DFT results

1. wurtzite GaN (space group P63mc), F on N's site next to Mn on Ga's site, charge +1, spin 5/2, about Cs symmetry, nucleus: Ga with 4 N at 1.91 to 1.97 Å, 3.2 Å from the atom with the most spin, mean of 2 alike: PBEsol on HSE06 geometries ⁶⁹Ga quadrupole coupling constant 8.35 MHz, site spin magnetisation (Voronoi-cell integration) 0.012 electrons
2. beta-Ga2O3 (space group C2/m), Si on Ga's site next to Ti on Ga's site, charge +1, spin 1/2, on the Ga site with 4 O at a mean 1.84 Å and the Ga site with 6 O at a mean 2.00 Å, about Cs symmetry, nucleus: Ga with 4 O at 1.83 to 1.87 Å, 3.46 Å from the atom with the most spin, mean of 2 alike: DD-PBE0 on HSE06 geometries ⁶⁹Ga quadrupole coupling constant 14.2 MHz, site spin magnetisation (Voronoi-cell integration) 0.000 electrons